{"compound": "Fe", "space_group": "Fm-3m", "system": "(111) surface, 13.8 Å film", "lab value": "Fe (phase not stated): mean surface energy = 2.1 J/m² (generally measured just below melting point)", "method": "EAM (force field)", "surface formation energy [J/m^2]": 2.16}
{"compound": "Y2AlSi2(100) surface", "space_group": "Immm", "system": "8.1 Å film", "method": "DFT-PBE", "remark": "doubtful: it includes the strain energy of another functional's geometry", "surface formation energy [J/m^2]": 1.39}
{"compound": "α-ThSi2-type strontium disilicide(110) surface", "system": "7.9 Å film", "method": "DFT-r2SCAN", "remark": "doubtful: it includes the strain energy of another functional's geometry", "surface formation energy [J/m^2]": 0.73}
{"compound": "Ni2B", "space_group": "I4/mcm", "system": "(101) surface, 8.1 Å film", "method": "DFT (LDA)", "remark": "doubtful: it includes the strain energy of another functional's geometry", "surface formation energy [J/m^2]": 3.15}
{"compound": "magnesium germanium nitride (MgGeN2)", "space_group": "P3m1", "system": "(11-20) surface, 9.6 Å film", "method": "vdW-DF-C09", "remark": "doubtful: it includes the strain energy of another functional's geometry", "surface formation energy [J/m^2]": 1.41}
{"compound": "Ga4AlAs4Sb(100) surface", "space_group": "Imm2", "system": "8.3 Å film", "method": "DFT-PBEsol", "remark": "doubtful: it includes the strain energy of another functional's geometry", "surface formation energy [J/m^2]": 0.68}
{"compound": "MgCdZn2O4(010) surface", "space_group": "Cm", "system": "5.0 Å film", "method": "PBE+D3(BJ)", "remark": "doubtful: it includes the strain energy of another functional's geometry", "surface formation energy [J/m^2]": 1.21}
{"compound": "MgAl2(100) surface", "space_group": "Cmcm", "system": "4.2 Å film", "method": "EAM (force field)", "surface formation energy [J/m^2]": 0.83}
{"compound": "Ag3Ge(11-20) surface", "space_group": "P-6m2", "system": "5.7 Å film", "method": "DFT-PBE", "remark": "doubtful: it includes the strain energy of another functional's geometry", "surface formation energy [J/m^2]": 0.83}
{"compound": "Ta2TiC3(10-10) surface", "space_group": "P-3m1", "system": "10.9 Å film", "method": "PET-MAD-S 1.6 (machine-learned potential)", "surface formation energy [J/m^2]": 4.06}
{"compound": "MgO", "space_group": "Fm-3m", "system": "(110) surface, 8.8 Å film", "lab value": "MgO (Fm-3m): mean surface energy = 1 J/m² (298 K)", "method": "DFT-r2SCAN", "surface formation energy [J/m^2]": 2.51}
{"compound": "InGaAlN3", "space_group": "P21", "system": "(001) surface, 9.8 Å film", "method": "DFT-r2SCAN", "remark": "doubtful: it includes the strain energy of another functional's geometry", "surface formation energy [J/m^2]": 2.13}
{"compound": "AuCuSn2(010) surface", "space_group": "Imm2", "system": "5.2 Å film", "method": "DFT-PBEsol", "surface formation energy [J/m^2]": 1.13}
{"compound": "ZrSe2", "space_group": "P21/c", "system": "(100) surface, 19.2 Å film", "method": "MACE-MPA-0 (machine-learned potential)", "surface formation energy [J/m^2]": 0.33}
{"compound": "Cd5S4Se", "space_group": "R3m", "system": "(11-20) surface, 4.2 Å film", "method": "DFT-r2SCAN", "surface formation energy [J/m^2]": 0.37}
{"compound": "hexagonal close-packed rhodium(11-20) surface", "system": "6.8 Å film", "method": "PET-MAD-S 1.6 (machine-learned potential)", "surface formation energy [J/m^2]": 2.55}
{"compound": "ordered W0.5Mo0.5(010) surface", "space_group": "Cmmm", "system": "4.4 Å film", "method": "EAM (force field)", "surface formation energy [J/m^2]": 2.37}
{"compound": "CuAl2-type chromium diantimonide(101) surface", "space_group": "I4/mcm", "system": "8.5 Å film", "method": "MACE-MPA-0 (machine-learned potential)", "surface formation energy [J/m^2]": 0.46}
{"compound": "Pt4InSb", "space_group": "C2/m", "system": "(010) surface, 5.9 Å film", "method": "PET-OMAD-S (machine-learned potential)", "surface formation energy [J/m^2]": 1.52}
{"compound": "MoPt2-type VPt2(001) surface", "system": "16.8 Å film", "method": "DFT-PBE", "surface formation energy [J/m^2]": 2.20}
{"compound": "Fe3Ni2(0001) surface", "space_group": "R-3m", "system": "8.2 Å film", "method": "DFT-PBE", "surface formation energy [J/m^2]": 2.23}
{"compound": "Pt2Mo-type VNi2(100) surface", "space_group": "Immm", "system": "5.0 Å film", "method": "DFT-r2SCAN", "surface formation energy [J/m^2]": 2.93}
{"compound": "Sr4BiSb(100) surface", "space_group": "I4mm", "system": "7.5 Å film", "method": "vdW-DF-cx", "remark": "doubtful: it includes the strain energy of another functional's geometry", "surface formation energy [J/m^2]": 0.77}
{"compound": "ScTaGe4(110) surface", "space_group": "F222", "system": "4.5 Å film", "method": "PET-OMat-S (machine-learned potential)", "surface formation energy [J/m^2]": 0.95}
{"compound": "ordered AlAs0.75Sb0.25(11-20) surface", "space_group": "R3m", "system": "6.2 Å film", "method": "DFT-PBE", "surface formation energy [J/m^2]": 0.66}
{"compound": "B1 indium nitride(001) surface", "system": "18.6 Å film", "method": "DFT-r2SCAN", "surface formation energy [J/m^2]": 0.99}
{"compound": "Te2Se(100) surface", "space_group": "C2", "system": "18.0 Å film", "method": "PET-OMat-S (machine-learned potential)", "surface formation energy [J/m^2]": 0.09}
{"compound": "AgLiS(100) surface", "space_group": "Cmcm", "system": "6.8 Å film", "method": "PET-MAD-S 1.6 (machine-learned potential)", "surface formation energy [J/m^2]": 0.43}
{"compound": "C49 titanium disilicide(001) surface", "system": "5.3 Å film", "method": "DFT-PBE", "remark": "doubtful: it includes the strain energy of another functional's geometry", "surface formation energy [J/m^2]": 1.71}
{"compound": "YCuAs2(100) surface", "space_group": "P4/nmm", "system": "3.9 Å film", "method": "DFT-PBE", "remark": "doubtful: it includes the strain energy of another functional's geometry", "surface formation energy [J/m^2]": 1.03}
{"compound": "cubic magnesium stannide(111) surface", "system": "7.9 Å film", "method": "PET-OMat-S (machine-learned potential)", "surface formation energy [J/m^2]": 0.43}
{"compound": "Pd2GeSi", "space_group": "Pmn21", "system": "(100) surface, 5.2 Å film", "method": "MACE-MPA-0 (machine-learned potential)", "surface formation energy [J/m^2]": 1.14}